compound & symmetry & theory & result \\
\hline
Al2O9Te3 & P63/m, No. 176 & r²SCAN+rVV10 & cell volume per atom 13.9 Å³ per atom \\
VFeB6 & Pmmn & DFT (r2SCAN) & mass density 4.76 g/cm3; E_hull (compound itself excluded from the hull) 69 meV/atom; atomisation energy per atom 6.10 eV/atom; DOS at EF 0.24 per eV per atom \\